DFT results

We ran DFT (PBEsol) on TlScS2 (space group P6_3/mmc, hexagonal) and found that its volume is 22.2 Å³/atom. We ran DFT (r2SCAN) on GaBAs2 (space group R3m, rhombohedral) (remark: without LO-TO splitting) and found that its highest zone-center phonon is 645 cm-1. When ordered GaSe0.875S0.125 (space group Cm, monoclinic) is calculated with MACE-MPA-0+D3(BJ) (machine-learned potential) (remark: without LO-TO splitting), the highest zone-center phonon is 307 cm-1. When Sr2HfRuO6 (space group C2/m, monoclinic) (+1% isotropic strain within the (001) plane) is calculated with DFT (PBE), the volume is 13.3 Å³/atom. When Ba2ZrPbO6 (space group P4/mmm, tetragonal) is calculated with DFT (PBEsol), the density is 7.315 g/cm³, the mean distance to the nearest neighbour is 2.275 Å, the lattice constant a is 4.242 Å, the lattice constant c is 8.441 Å and the mean distance from the Pb site to its 4 nearest neighbours is 2.121 Å. We ran rigid-ion Morse (force field) on CaZn3O4 (space group R3m, rhombohedral) (-1.2% uniaxial deformation along [11-20]) and found that its energy relative to the unstrained cell is -7.660 meV/atom and its uniaxial stress, positive in tension is 0.775 GPa. When RuPtNi2Ge4 (space group Pm) (+0.75% biaxial strain in the (010) plane) is calculated with DFT-LDA (remark: doubtful), the energy relative to the unstrained cell is 0.655 meV/atom. When WVO4 (space group P2_1/c, monoclinic) (FM) is calculated with DFT (PBE), the density of states within about 0.4 eV of the Fermi level is 0.551 states/eV per atom, the spin polarisation near the Fermi level is 28.11 % and the largest spin moment on one atom is 1.831 μB.